First-principles data

| Crystal | Space group | Method | Result |
|---|---|---|---|
| trigonal RbY(SeO4)2 | P-3 | r2SCAN | E(VB) − E(VB−1) 0.00 eV |
| tetragonal CaLa2Au3 | P4/mmm | r2SCAN | per-atom electron population of the occupied La(5d) states 2.3; lanthanum 5d band centre (filled states only, Fermi level at zero) -2.46 eV; per-atom electron population of the occupied La(4f) states 0.2; lanthanum 4f band centre (filled states only, Fermi level at zero) -2.20 eV; per-atom electron population of the occupied Au(5d) states 9.6; gold 5d band centre (filled states only, Fermi level at zero) -4.80 eV |